Calculated properties

| Crystal | Case | Functional | Entropy change from the isolated reactants at 298 K and 1 bar [J/(mol K)] | Bond length d_Ta–H of the additional bond between the two reacting species [angstrom] | MBO(Ta–H) for the additional bond between reactants 1 and 2 | Σq_Hirshfeld (atoms of reactant 1) [e] | net spin population (α − β) on the first reactant moiety |
|---|---|---|---|---|---|---|---|
| reactant complex of the gas-phase abstraction Ta((CH3)3CN)(N(CH3)2)3 + H → Ta((CH3)3CN)(CH3NCH2)(N(CH3)2)2 + H2 | spin multiplicity 2 | ωB97X-D3(BJ) | -91.6 | 1.88 | 0.81 | 0.12 | 0.86 |